dissociation of adsorbed RuOF into adsorbed RuF and O on Ru(0001) / RPBE//rev-vdW-DF2 / activation barrier from the adsorbed reactant: 0.32 eV
AlO* → Al* + O* on Mo(321) / r2SCAN+rVV10//rev-vdW-DF2 (remark: the same calculation in rev-vdW-DF2 missed its lab check) / activation barrier from the adsorbed reactant: 0.85 eV
the reaction CHOH* → HCO* + H* on Ir(211) / optB88-vdW//rev-vdW-DF2 (remark: the same calculation in rev-vdW-DF2 missed its lab check) / activation barrier from the adsorbed reactant: 0.68 eV
reaction Rh(C2H4)2(Cp)* → Rh(C2H4)(Cp)* + C2H4* on Rh(111) precovered with 5.7 NH per nm², supercell area of 1.57 nm² / optB88-vdW//rev-vdW-DF2 (remark: the same calculation in rev-vdW-DF2 missed its lab check on clean surfaces' barriers) / activation barrier from the adsorbed reactant: 1.52 eV / energy of the transition state relative to the gas-phase reactant: 0.48 eV
fragmentation of surface-bound Mo(CO)₄ into surface-bound Mo(CO)₃ and CO on the silicon-terminated (10-11) face of MoSi₂ in its hexagonal form / optB88-vdW//rev-vdW-DF2 (remark: the same calculation in rev-vdW-DF2 missed its lab check) / activation barrier from the adsorbed reactant: 0.52 eV
decomposition of surface-bound Co(CH$_{2}$CHCH$_{2}$)(CO) to surface-bound Co(CO) and CH$_{2}$CHCH$_{2}$ on silicon-terminated CoSi$_{2}$(111) / RPBE//rev-vdW-DF2 / activation barrier from the adsorbed reactant: 0.31 eV
SiF$_{2}$I_ads → SiF$_{2}$_ads + I_ads on silicon-terminated TiSi$_{2}$(111) with the C54 structure / optB88-vdW//rev-vdW-DF2 (remark: the same calculation in rev-vdW-DF2 missed its lab check) / activation barrier from the adsorbed reactant: 0.11 eV
the reaction AlF* → Al* + F* on W(110) / RPBE//rev-vdW-DF2 / activation barrier from the adsorbed reactant: 1.30 eV / energy of the transition state relative to the gas-phase reactant: -1.11 eV
the reaction NCHO* → NCO* + H* on Cu(111) / RPBE//rev-vdW-DF2 / activation barrier from the adsorbed reactant: 0.90 eV